DFT results

* SnGe5SeTe5 (Pm, no. 6), Ga atom occupying a Sn lattice site, 1 of 4 replaced: r2SCAN lattice constant a 7.835 Å, unit-cell parameter b 4.179 Å, cell length c 10.27 Å, mean dopant–neighbour distance over the 6 closest atoms 3.050 Å, relative change in volume per atom -1.283 %
* Mg3Pt4Zn intermetallic (C2/m, no. 12), Ca atom occupying a Mg lattice site (next to 8 Pt and 4 Zn), 1 of 12 replaced: r2SCAN DOS within ~0.4 eV of EF 0.237 states/eV per atom